Simulation summary

FeAgZn2 (R-3m) | DFT (r2SCAN) | intensity reflection coefficient at 450 nm: 51 % | intensity reflection coefficient at 550 nm: 64 % | intensity reflection coefficient at 633 nm: 66 % | intensity reflection coefficient at 650 nm: 66 %
Rb2PuBr6 (Fm-3m) | r2SCAN+U | modulus of the bromine nuclear quadrupole coupling e²Qq/h: 65.4 MHz | highest NQR transition frequency for Br: 32.8 MHz
K3Ce2VS6 (C2/m) | r2SCAN+rVV10 | EFG tensor eigenvalue V_zz for V: 1.30 ×10²¹ V/m² | asymmetry parameter η of the V EFG tensor: 0.95 | modulus of the vanadium nuclear quadrupole coupling e²Qq/h: 1.63 MHz | highest NQR transition frequency for V: 0.315 MHz
PtCu4 (I4/m) | DFT (r2SCAN) | per-atom electron population of the occupied Pt(5d) states: 9.3 | mean energy of the filled platinum 5d states measured from the Fermi level: -3.32 eV | per-atom electron population of the occupied Cu(3d) states: 9.8 | mean energy of the filled copper 3d states measured from the Fermi level: -2.78 eV